Calculated properties

## Hf2CrSi6 (C222, orthorhombic)
r²SCAN results
density: 7.297 g/cm³
mean distance to the nearest neighbour: 2.530 Å
lattice constant a: 4.731 Å
lattice constant b: 8.440 Å
lattice constant c: 6.582 Å
mean distance from the Hf site to its 10 nearest neighbours: 2.731 Å

## HgCuSSe (P3m1)
r²SCAN results
density: 6.806 g/cm³
mean distance to the nearest neighbour: 2.395 Å
lattice constant a: 3.980 Å
lattice constant c: 13.34 Å
mean distance from the Cu site to its 4 nearest neighbours: 2.377 Å

## SrAg2GeS3Se (P2, monoclinic)
HSE06 results
density: 4.839 g/cm³
mean distance to the nearest neighbour: 2.427 Å
lattice constant a: 6.868 Å
lattice constant b: 7.806 Å
lattice constant c: 7.055 Å
β of the conventional cell: 90.41 °

## ZrNiGa (P-62m, hexagonal)
r²SCAN results
density: 7.824 g/cm³
mean distance to the nearest neighbour: 2.571 Å
lattice constant a: 6.849 Å
lattice constant c: 3.442 Å
mean distance from the Ni site to its first shell of neighbours: 2.613 Å